DFT results

Formula, Symmetry, Functional, Formation energy [eV/atom]
fergusonite holmium tantalate, C2/c, r2SCAN meta-GGA, -3.59